DFT results

At the optB88-vdW//rev-vdW-DF2 level, adsorbed cyclic C(CHCH3)CHCHCHCH on the NiSi(111) surface exposing both Ni and Si (remark: the same calculation in rev-vdW-DF2 missed its lab check) shows an adsorption energy (negative if bound) of -2.36 eV and a formation energy (against CH4(g) and H2(g)) of 5.86 eV.

At the LAK on r²SCAN geometries level, an O atom (bonded to 1 In, 1 Ga and 1 Zn; 3.31 Å from the defect) at an O vacancy (charge +2; the missing O was bonded to 3 Ga and 1 Zn; nearest metals Ga at 2.1 Å, Zn at 2.3 Å, Ga at 2.4 Å, Ga at 2.4 Å and Ga at 3.1 Å) in amorphous InGaZnO4 of low density (5.53 g/cm³) (remark: such values missed their lab check; a learned potential made the glass) shows a quadrupole coupling C_Q of ¹⁷O of 3.61 MHz.

At the r²SCAN+rVV10 level, a freestanding (010)-oriented ZrO2 thin film 6 cation layers thick, cut from the ferroelectric orthorhombic Pca2_1 phase (polarization axis c, -1.5% applied biaxial strain, adsorbate-free) (remark: not checked against measurements) shows a mean bond length of O bound to 2 cations (at the surface) of 1.99 Å, a mean Bader charge of O bound to 2 cations (at the surface) of -1.24 e, a mean bond length of O bound to 4 cations (at the surface) of 2.21 Å and a mean Bader charge of O bound to 4 cations (at the surface) of -1.37 e.

According to HSE06 hybrid DFT, Va_Al–Be_Al in alpha-Al2O3 (at the energy minimum of the migration path) (remark: the pair may not be bound; a rival form or path lies close; not checked against measurements) has a lowest principal value of the elastic dipole (positive if it expands the crystal) (charge -4, Fermi level at the valence band top) of -2.3 eV, a middle principal value of the elastic dipole (positive if it expands the crystal) (charge -4, Fermi level at the valence band top) of 17.2 eV and a highest principal value of the elastic dipole (positive if it expands the crystal) (charge -4, Fermi level at the valence band top) of 21.6 eV.

At the r²SCAN+rVV10 level, the band of the wag of SH2 bonded to Zn (mixed with the bend of SH bonded to Zn; rock of SH2 bonded to Zn; the higher in wavenumber of 2 such; one mode per cell) on zinc-blende ZnS(110), with one H2S for each top Zn, a third of them split into SH and H (1.2 nm² cell) (remark: not checked against measurements) shows an infrared intensity (per cell, field normal to the surface) of 0.1 km/mol.

According to r²SCAN+rVV10, the reaction PhPO3H2 → C6H6O3P* + H* (by C-H scission; PhPO3H2 = phenylphosphonic acid) on bare molybdenum(110) (A = 1.12 nm² per cell) (remark: not checked against measurements) has a reaction energy (from the separated reactants to the adsorbed products) of -4.39 eV.

At the harmonic transition-state theory on RPBE//rev-vdW-DF2 level, the CH3CH(CH2)NC(CH3)NCH(CH3)CH3 + O → CH3CH(CH)NC(CH3)NCH(CH3)CH3 + OH reaction with all species adsorbed on Co(0001) shows a log10 of the forward rate constant in s⁻¹ (200 °C, per site at unit coverages) of 1.4, a log10 of the forward rate constant in s⁻¹ (300 °C, per site at unit coverages) of 3.5, a log10 of the forward rate constant in s⁻¹ (400 °C, per site at unit coverages) of 5.0 and a log10 of the backward rate constant in s⁻¹ (300 °C, per site at unit coverages) of 3.2.

According to RPBE//rev-vdW-DF2, CH2CHCHC(ads) on Al-terminated CuAl2(001), θ phase (remark: the same calculation in rev-vdW-DF2 missed its lab check) has a formation energy (against CH4(g) and H2(g)) of 4.99 eV.